Task: estimate the DFT (r2SCAN) result for La₂VN₃ in Immm.
Answer: average spin moment per V atom including induced moments 0.40 μB

Task: estimate the r²SCAN with HSE06 band edges result for the point defect Pb_{Bi} in BiMgVO₅ in P2₁/c (growth conditions most conducive to defect formation).
Answer: E_form at the VBM (q = +1) 0.09 eV

Q: What does r²SCAN + SOC give for Sc₆MnRh₅ in Immm?
A: The μ_orb of Mn (spins ∥ a) is 0.012 μB and the orbital moment μ_L of Mn for spins parallel to the c axis is 0.011 μB.

Q: What does DFT (r2SCAN) give for the 197Au Mössbauer resonance in Pd₄Cu₄Au in I4/mmm?
A: The gold quadrupole splitting Δ is -0.55 mm/s, the gold electric field gradient (V_zz) is -5.15 ×10²¹ V/m² and the (V_xx − V_yy)/V_zz at the Au site is 0.00.